Simulation summary

a shorted capacitor of wurtzite Al0.86B0.14N (0001) between Al(111) electrodes, 8 cation planes thick, ordered alloy with zigzag chains of the rarer cation, fcc Al strained to fit the film, abrupt single-domain model by r2SCAN+rVV10 (remark: the same calculation in HSE06 missed its lab check; the electrode is strained by up to 5.2%; an electrode reconstructed) → n-type SBH (polarization away from the interface) 2.68 eV, Φ_n (P pointing toward the interface) 2.72 eV, hole injection barrier at the electrode from which the polarization points away 2.46 eV, hole SBH at the interface on the head side of the polarization vector 2.43 eV
hydroxylated α-cristobalite SiO₂(101) (single silanols, 4.9 OH/nm²), adsorbed product of the step O-VO(OiPr)2* + H2O → O-VO(OH)(OiPr)* + iPrOH (earlier: VO(OiPr)3 binds at O-H and loses OiPr as iPrOH), adsorbate coverage of 0.61 per nm² by r2SCAN on r2SCAN+rVV10 geometries (remark: the product may have lower forms) → vacuum level with the adsorbate relative to that of the adsorbate-free surface -0.25 eV
a regular Si-O bond near the interface of Si4O5N2 on Si(001), 1.4 Å into the amorphous Si4O5N2 from interface 1, total charge 0, reaction: among the atoms of Si-O + H2, a step that breaks H-H and forms Si-H and O-H by DFT-r2SCAN (remark: one path at one site in one model; a more direct path may be much lower; the products have a lower arrangement; only H's modes are counted; not checked against measurements) → ZPE(TS) − ZPE(initial state), H isotope 0.098 eV, ZPE correction to the forward barrier (D) 0.069 eV, ZPE correction to the reverse activation energy (H) -0.135 eV, zero-point vibrational energy correction to the reverse activation barrier, deuterium isotope -0.096 eV, ZPE correction to ΔE_rxn with ordinary hydrogen (protium) 0.233 eV, ZPE correction to the reaction energy (D) 0.165 eV
nitrogen-doped polar orthorhombic HfO₂ (space group Pca2_1), N on 3.12% of anion sites, compensating V_O on 1.56% of O sites, (111) thin film, ε_biaxial = +2%, Hf₃₂O₆₁N₂ supercell, coherent switching by interchange of the polar and spacer layers by HSE06 on r2SCAN+rVV10 geometries (remark: another path to the same state is lower) → calculated band gap (at the transition state) 4.49 eV
amorphous multicomponent oxide with In, Ga and Zn cations in a mole ratio of 1:1:2, O atom (bonded to 2 In and 2 Zn; 2.59 Å from the defect) at interstitial H (charge -1; as a hydroxyl; nearest metals Zn at 2.5 Å, Zn at 2.6 Å, Zn at 2.6 Å, Zn at 2.6 Å and In at 2.7 Å) by LAK on r2SCAN geometries (remark: such values missed their lab check; a learned potential made the glass; it may ionize in a larger cell; metals trap two of the electrons, and in HSE06 such forms are almost never as stable as charge +1; includes a lasting rearrangement of the glass) → nuclear quadrupole coupling constant C_Q of ¹⁷O 1.38 MHz
interstitial O atom in the vicinity of the a-Al₂O₃/a-SiO₂ interface, site 2.7 Å deep on the a-Al₂O₃ side of interface 1, coordination 1 Al + 1 Si for q = 0, 3 Al for q = -2, E_F at the a-Al₂O₃ VBM, chemical potential from molecular O₂ by DFT-HSE06 (remark: one site in one model; includes a wider rearrangement of the stack; not converged with the cell's size; not checked against measurements) → ΔH_f (q = -2) 3.86 eV
the reaction Hf(cyclo[CCHCHCHCH])(NH)Cl* → Hf(cyclo[CCHCHCHCH])Cl* + NH* on Hf/N-terminated HfN(100) by optB88-vdW//rev-vdW-DF2 (remark: the same calculation in rev-vdW-DF2 missed its lab check) → forward activation barrier from the adsorbed reactant 2.09 eV
gaseous Fe(CO)5, name: pentacarbonyliron by ωB97M-V//ωB97X-D3(BJ) (remark: not checked against measurements; the double hybrid and the other functionals disagree) → adiabatic EA with the anion optimized to a complex of weakly interacting fragments 0.68 eV
Zr_Hf at the (011) twin boundary in monoclinic HfO₂, Hf site at 1.6 Å from the boundary plane, net charge 0, 1 solute/1.13 nm² by DFT-r2SCAN (remark: not checked against measurements) → solute segregation energy, referenced to a substitutional site in bulk HfO₂ (negative values favour segregation) -0.07 eV
B1 magnesium monoxide, B_Mg-Al_Mg, charge +1, Cs symmetry, atom: the defect's Al, with 6 O as neighbours by DFT-r2SCAN → highest single-atom vibrational wavenumber with all other atoms frozen 419 1/cm, Einstein wavenumber along the intermediate principal axis (all other atoms fixed) 410 1/cm, lowest vibrational wavenumber from the single-atom partial Hessian (all other atoms frozen) 368 1/cm
nickel monoaluminide (NiAl) (space group Pm3̄m), V randomly substituted for Al, 24% of Al sites or 11.8 defects per 100 total sites, initial magnetic moments parallel by DFT-PBEsol → average local moment magnitude 0.06 μB, maximum absolute atomic magnetic moment 1.14 μB
elemental ruthenium (Ru) (space group P6₃/mmc), off-center substitutional O at the Ru site by DFT-r2SCAN (remark: not checked against measurements) → formation energy above that of the most favorable O site 0.30 eV
parallel bilayer of GaSe-type InTe in AbbA BccB stacking, stacking order: bottom → top, anions: uppercase by r2SCAN+rVV10 → perpendicular distance between facing atomic planes of neighbouring layers 3.381 angstrom, rigid-layer shear (C) mode frequency 11.6 1/cm, layer-breathing mode (LBM) frequency for rigid layers 19.5 1/cm
antipolar orthorhombic (Pbca) HfO₂ doped with 3.12 cat.% Mg, charge-compensated by oxygen vacancies on 1.56% of the O sites, in-plane cell vectors of the polar phase's (001) plane scaled by +2% biaxial strain, own orientation of lowest energy, one special quasi-random Hf₃₁MgO₆₃ cell by r2SCAN+rVV10 → average Bader charge of Mg 1.77 e, average Bader charge of Hf 2.73 e, average Bader charge of O -1.37 e
a-InZnO (In:Zn = 1:2), Zn atom (bonded to 4 O and 1 H; to 4 O without the defect; 1.74 Å from the defect) at an O vacancy with two H 4.1 and 4.2 Å away (charge 0; as two H on metals; the missing O was bonded to 4 In; the metals nearest to the vacant site are In at 2.3 Å, In at 2.6 Å, In at 2.6 Å, In at 2.8 Å and Zn at 3.0 Å) by DFT-r2SCAN (remark: such values missed their lab check; a learned potential made the glass) → C_Q(⁶⁷Zn) -13.5 MHz, asymmetry parameter of the nuclear quadrupole interaction 0.63
gaseous NbCl5(PMe3), name: pentachloro(trimethylphosphine)niobium by G0W0@ωB97X-D3(BJ)//ωB97X-D3(BJ) (remark: not checked against measurements) → binding energy of the occupied level numbered 19 from the HOMO, degenerate sets counted once 25.1 eV
second transition state in the aqueous cleavage of the Si-O bond of Si(OH)2F-OH by HF with HCl, 3 further explicit waters, etchant at 1 mol/L, its parts already together, associative path; at this point: H transfer by ωB97M-V/SMD//B3LYP-D4 → Si–O(leaving group) Wiberg bond index 0.56, intrinsic atomic orbital (IAO) charge on the Si center 1.98 e, leaving O atom charge (IAO) -0.76 e
the aqueous cleavage of the Si-N bond of Si(OH)3-NH2 (a cluster model of silicon nitride) by HF2⁻, no further explicit waters, etchant at 1 mol/L, associative path by DLPNO-CCSD(T)/CBS//B3LYP-D4 plus ωB97M-V/SMD solvation (remark: this method missed its lab check; with so few waters the separated reactants lie too high, so the etchant seems too reactive) → Gibbs free energy change from the separated reactants to the product complex at 25 °C -37.9 kJ mol⁻¹
gaseous Zr(C20H29)(C7H7) (C20H29 has SMILES c1c(C2CCCC2)c[c-](C2CCCC2)c1C1CCCC1, C7H7 has SMILES C1=CC=C[CH-]C=C1), from the crystal with space group Pna21, 8 formula units per primitive cell, an ordered model of a disordered crystal by rev-vdW-DF2 → electric dipole moment 2.70 D, d_avg(Zr–C) 2.416 angstrom
NbAl3 (space group I4/mmm), Ti migration by the vacancy mechanism, on Al's site, paired with a vacancy of Al by RPBE on r2SCAN geometries (remark: not checked against measurements) → solute–vacancy binding enthalpy at 0 K (positive when the pair is bound) 0.19 eV
a-GaZnO (Ga:Zn = 1:1), Zn atom (bonded to 5 O; 3.91 Å from the defect) at an O vacancy holding one H (charge -1; as H on metal; the missing O was bonded to 2 Ga and 2 Zn; nearest metals Ga at 1.7 Å, Zn at 2.1 Å, Ga at 2.3 Å, Zn at 2.4 Å and Zn at 2.8 Å) by LAK on r2SCAN geometries (remark: such values missed their lab check; a learned potential made the glass; it may ionize in a larger cell; metals trap two of the electrons) → C_Q(⁶⁷Zn) 13.3 MHz
ZrSiO4 (space group I41/amd), Ta on Zr's site by G0W0@r2SCAN + r2SCAN relaxation energies (remark: spin-orbit coupling matters here, and is left out; less sure for a partly filled d or f shell; the host's gap may be too narrow; not converged with the cell's size; not checked against measurements) → (+/0) defect level above the top of the valence band 5.07 eV
a-Si₂N₂O with coverages of 1.7 nm⁻² for NH₂, 3.4 nm⁻² for OH and 3.4 nm⁻² for NH, etch step (*N)(*O)2Si(NH2) + HF(g) → (*O)2SiF(NH2) + *NH (HF breaking the Si-N back bond, with a neighbouring group of the surface as the proton's relay), reacting Si: initial d(Si-O) = 1.63, 1.64 Å, d(Si-N) = 1.71, 1.72 Å, 1.72 Å bond broken, 1.18 nm² supercell by r2SCAN+rVV10 (remark: not checked against measurements; one patch of a glass that a learned potential made; one site of one small amorphous model; the surface is metastable, as it has a lower form) → pre-reaction adsorption energy (negative = favorable) -0.99 eV, reaction energy from separated reactants to product at the most favorable site found -0.68 eV
bare Mo(110), band of the antisymmetric Mo-N stretch of NH bonded to two Mo and N (mixed with the skeletal bend at NH bonded to two Mo and N; Mo-N stretch of NH2 bonded to Mo and N; one mode per cell) at the reacting site after the step N2H4 → NHNH2* + H* (N2H4 dissociates at a bond to H), 1.1 nm² cell by DFT-PBEsol (remark: the product may have lower forms) → average length of the stretching bonds 2.181 angstrom